* zircon (ZrSiO4), F atom occupying an O lattice site complexed with an interstitial H atom, charge -1, spin 1/2, about C1 symmetry, nucleus: Si with 1 H at 1.46 Å, 3 O at 1.65 to 1.68 Å and 1 F at 1.96 Å, 3.63 Å from the atom with the most spin: PBEsol on HSE06 geometries (remark: the isotropic part lacks core polarization) isotropic part of the ²⁹Si hyperfine tensor -76.4 MHz, anisotropic part b of the silicon-29 hyperfine interaction (where A∥ = a + 2b) -1.81 MHz
* the gas-phase protolysis B(CH3)3 + CH3SH → B(CH3)2(SCH3) + CH4: r2SCAN-D4//ωB97X-D3(BJ) (remark: the same calculation in ωB97M-V missed its lab check on activation energies) enthalpy of the singlet transition state relative to the separated reactants at 298 K 65.5 kJ/mol
* CH3CH2CH(ads) → CH3CH2C(ads) + H(ads) on Si-terminated Mo5Si3(110): RPBE//rev-vdW-DF2 (remark: not checked against measurements) reaction energy for separately adsorbed reactants and products -0.11 eV
* reaction Si3H8* → SiH3SiH2SiH2* + H* on Si-terminated MnP-type RhSi(011) (axes b < a < c) precovered with 4.4 PF3 per nm², slab area 1.58 × 10⁻¹⁴ cm² per cell: harmonic transition-state theory on r2SCAN+rVV10//rev-vdW-DF2 (remark: the same calculation in rev-vdW-DF2 missed its lab check on clean surfaces' barriers; the saddle has no imaginary mode on a rigid slab) log10 of the reverse rate constant in s⁻¹ at 300 °C, per site at unit coverages 7.1
* an adlayer of atomic Si on Al/Cu-terminated η2-CuAl(001) (axes b < c < a), 1.23 nm² cell: rev-vdW-DF2 (remark: not checked against measurements; lies above a mixture of thinner and denser layers in rev-vdW-DF2) E_form per adsorbate (mean, 8.1 nm⁻², reference states SiH4(g), H2(g)) -0.05 eV
* rutile SnO2 in P42/mnm, vanadium (V, which isn't a vacancy) on Sn's site, net spin 1 μB at charge 0 and 2 μB at charge -1: DD-r2SCAN (remark: such barriers missed their lab check, and real ones can be far lower) classical barrier for electron capture at charge state 0 (configuration-coordinate diagram) 0.00 eV, Marcus barrier for electron capture in charge state 0 0.00 eV, height of the crossing point above the initial-state minimum in the configuration coordinate diagram, hole capture at q = -1 1.22 eV, nonradiative hole capture barrier in the Marcus approximation, charge state -1 before capture 1.14 eV
* NH2NH adsorbed on Ru(0001) precovered with 2.0 tmm per nm², 1.02 nm² cell, tmm: trimethylenemethane: rev-vdW-DF2 shortest interfacial N–Ru bond, adsorbate N to surface Ru 2.11 Å, intramolecular N–H bond length of the adsorbed species 1.03 Å, length of the N–N bond in the adsorbed state 1.45 Å
* fully H-terminated diamond (111), i.e. one H atop each top-layer C, ordered monolayer of the alkene C10H20 (C-H* + R-CH=CH2 → C-CH2CH2R*, R = octyl), molecular coverage 3.65 nm⁻², 1 per periodic cell: rev-vdW-DF2 (remark: not checked against measurements) reaction energy per molecule relative to the uncoated surface and gas-phase molecules (negative = favorable) -0.87 eV, area-normalised energy of reaction between the uncoated substrate and the vapour (negative when exothermic) -3.2 eV/nm²
* polar Pca2₁ HfO2 with cation-site fractions of 6.25% Sr and 6.25% Mo, stress-free, one SQS (Hf28Sr2Mo2O64), homogeneous switching, polar layers become spacers and spacers become polar: HSE06 on r2SCAN+rVV10 geometries (remark: not checked against measurements) polarization switching barrier 23.0 meV per formula unit
* a-SiO2 (4.1 OH/nm²), band of the symmetric C-H stretch of CH3 bonded to N (one mode per cell) at the reacting site after the step (O)2Hf(NEtMe)2* + H2O → (O)2Hf(NEtMe)(OH)* + HNEtMe (earlier: Hf(NEtMe)4 binds at O-H and loses NEtMe as HNEtMe, then the grafted group loses NEtMe as HNEtMe to another O-H), computational cell 1.5 nm² in area: rev-vdW-DF2 (remark: one small patch, and a learned potential made the glass; the product may have lower forms) average interatomic distance in the bonds that stretch 1.107 Å
* interstitial H in amorphous In-Ga-Sn-O with an In:Ga:Sn atomic ratio of 1:1:1, averaged over sites: HSE06 (relaxed in HSE06) (remark: a learned potential made the glass; not checked against measurements; the RPA puts such levels lower in energy) (+1/-1) transition level below the conduction band minimum (only hydride configurations counted for charge -1) -1.17 eV
* cluster of 6 magnesium atoms on hydroxylated monoclinic HfO2(-111) with 2.3 terminal OH per nm² and 2.3 bridging OH per nm², not reacted with the substrate: PBEsol (remark: the same calculation in r2SCAN+rVV10 missed its lab check; the flat form isn't level) energy of the heaped or upright form relative to the flat-lying form -0.37 eV
* antiferrodistortive strontium titanate, Mg atom occupying a Ti lattice site complexed with an interstitial H atom, charge -1, atom: Mg with 6 O at 1.95 to 2.08 Å and 1 H at 1.98 Å, part of the defect: PBEsol ΔSCF on r2SCAN geometries (remark: such values missed their lab check, which had only other elements; the frozen core may make Mg's shifts 10 to 20% too large) Mg 2p core-level shift with respect to Mg_Ti in the -2 charge state 0.16 eV
* phosphorus-doped oxide (PSG) with 1 P per 8 Si (Si32P4O74 cell), one Cl2 molecule, at one cell's bottleneck, in a ring of 9 Si, 1 P and 10 O atoms, centred 2.17 Å from the nearest atom of the undisturbed glass, closest contact Cl to O 2.72 Å: r2SCAN+rVV10 (remark: not checked against measurements; the glass is a bond-switching model) permeation barrier (highest point on the lowest-barrier path through the glass, relative to the free gas) 1.13 eV, E_TS − E_min for diffusion (TS: highest point of the easiest path through the glass, min: lowest-energy site) 1.57 eV, ZPE-corrected minus uncorrected permeation barrier 0.04 eV
* cubic silicon carbide (SiC) in F-43m, no. 216, C-site F impurity at the Lomer edge dislocation with Si core, Burgers vector 1/2⟨110⟩, line along ⟨110⟩, glide plane (001), core structure: 5/7 ring, one defect per 12.3 Å of line: r²SCAN (remark: an electronic state is unsure; the crystal between the cell's cores is strongly sheared) shortest bond length of F at the dislocation core in the +1 charge state 1.63 Å, Loewdin partial charge of the fluorine atom at the dislocation core, for overall defect charge +1 -0.48 e, lowest-energy site to core center distance (q = +1) 0.8 Å, excess Voronoi volume of its most stable site in the clean dislocation core, for charge state +1 32.7 %
* reaction Ir(cod)(Cp)* → Ir(cyclo[CCH2CH2CHCHCH2CH2CH])(Cp)* + H* on Ir(111) precovered with 1.2 (Cp) per nm², 1.61 nm² cell, cod: 1,5-cyclooctadiene: harmonic transition-state theory on r2SCAN+rVV10//rev-vdW-DF2 (remark: the same calculation in rev-vdW-DF2 missed its lab check on clean surfaces' barriers; any barrier to entering the layer is left out; may be too fast, as any rise to the separated fragments isn't counted) log10 of the reactive sticking probability at 300 °C, assuming no blocking by the layer 0.0
* amorphous In-Zn oxide (In:Zn = 1:2), In atom (neighbours O at 2.04, 2.09, 2.09, 2.21 and 2.26 Å; nearest metal Zn at 2.94 Å; 2.78 Å from the defect) at interstitial H (charge +1; as a hydroxyl; nearest metals Zn at 2.3 Å, Zn at 2.4 Å, Zn at 2.5 Å, In at 2.6 Å and Zn at 2.7 Å): r2SCAN ΔSCF (remark: not checked against measurements; a learned potential made the glass; includes a lasting rearrangement of the glass; without the cell's charged background, about 0.2 eV higher per unit of positive charge) In 3d BE shift vs. mean In BE of the defect-free film 0.13 eV
* Cl at an interstitial site in amorphous In-Zn oxide (In:Zn = 1:5 at. ratio): HSE06 (remark: a learned potential made the glass; not checked against measurements; a lower hop is often missed; one hop doesn't show how mobile it is) σ_site of the lowest single-jump barrier for Cl migration, charge -1 0.36 eV
* one adsorbed Mo atom on a (0001)-oriented Ti substrate compressed by 3% along both in-plane directions: r2SCAN+rVV10 (remark: this method missed its lab check on metal adatoms; probably depends on the cell's size; functionals disagree on its spin; the clean slab's structure differs between functionals) E_ad, free-atom reference (negative for exothermic adsorption) -4.266 eV
* O vacancy near the interface of orthorhombic Hf0.5Zr0.5O2(100) on amorphous Al2O3, d = 5.1 Å from interface 1 into a-Al2O3, local coordination 3 × Al: HSE06 (remark: one site in one model; a metastable level; this method missed its lab check) ε(+1/0) − E_VBM (orthorhombic Hf0.5Zr0.5O2) 4.30 eV, (+1/0) transition level below the conduction band minimum of orthorhombic Hf0.5Zr0.5O2 1.27 eV, +1/0 CTL referenced to the VBM of amorphous Al2O3 3.78 eV, E_c − E(+1/0), amorphous Al2O3 1.66 eV
* LaCl3(10-10), reaction La(acnac)2* + Cl* → La vacancy + LaCl(acnac)2(g) (acnac = 4-iminopent-2-en-2-olate) at a top La atom (originally bonded to 8 Cl), periodic surface cell, 1.96 nm² in area: r2SCAN+rVV10 (remark: not checked against measurements) energy to desorb the etch product 4.80 eV
* rutile titanium dioxide, Mg atom occupying a Ti lattice site complexed with an O vacancy, charge 0, atom: Mg with 5 O at 1.94 to 2.03 Å, part of the defect: HSE06 ΔSCF on r2SCAN geometries (remark: such values missed their lab check, which had only other elements; the frozen core may make Mg's shifts 10 to 20% too large) Mg 2p core-level shift with respect to Mg_Ti in the -2 charge state 0.36 eV
* amorphous gallium-zinc oxide (1:5 Ga:Zn), Zn atom (bonded to 4 O at 1.90 to 2.00 Å), undefected host, quenched structure no. 3: LAK on r2SCAN geometries (remark: such values missed their lab check; a learned potential made the glass) ⁶⁷Zn quadrupolar coupling constant C_Q -18.8 MHz
* Si(111):F (1 F per top Si), etch step (*Si)2SiF2 + Br2(g) → (*Si)SiBrF2 + *SiBr (Br2 breaking the Si-Si back bond; once the site has reacted with 1 F2), simulation box with 1.15 nm² in-plane area: transition-state theory on rev-vdW-DF2//r2SCAN+rVV10 (remark: r2SCAN+rVV10 missed its lab check on barriers; a lower path may exist; an adsorbed atom starts beneath the surface) log10 of the reaction rate per free site in s⁻¹ from the gas phase at 1 Torr and 25 °C -4.7, log10 of the reaction rate per free site in s⁻¹ from the gas phase at 1 Torr and 250 °C -1.8, log10 of the reaction rate per free site in s⁻¹ from the gas phase at 1 Torr and 600 °C 0.0, log₁₀ of the surface reaction rate constant k (s⁻¹) from the adsorbed state at 25 °C 2.7, log₁₀ of the surface reaction rate constant k (s⁻¹) from the adsorbed state at 250 °C 6.8